Compound & Symmetry & Functional & Remark & Energy of mixing from Ti2GeSi3 and Ti2GeNi3 in the C2 structure [meV/atom] \\
\hline
Ti$_4$Ge$_2$Ni$_3$Si$_3$ & C2 & optB88-vdW & doubtful: it includes the strain energy of another functional's geometry & 87.30 \\